Benchmark for Remeika phase La3Ir4Sn13

Band gap: calculated: r2SCAN 0.00 eV | measured: 0 eV (Pr3Rh4Sn13 type, cP40, a metal, no gap)